ordered TlI0.5Cl0.5 in Fm-3m
functional: G₀W₀@r2SCAN (with r2SCAN's spin-orbit coupling added)
theoretical least direct gap by G0W0 with spin-orbit coupling: 2.74 eV
theoretical excess of the least direct gap over the band gap by G0W0 with spin-orbit coupling: 0.63 eV

Li2SnSe3 in Cc
functional: r2SCAN+rVV10
hydrostatic piezoelectric coefficient: 0.8 pC/N
largest piezoelectric shear coefficient: 10.9 pC/N
largest coupling of a shear thickness vibration: 2.5 %